Computed values

vdW-DF2 predicts that BF$_3$ adsorbed on the bare (110) facet of Mo (coverage 0.89 per nm², intact) has a shortest bond from adsorbate B to surface Mo of 2.57 Å.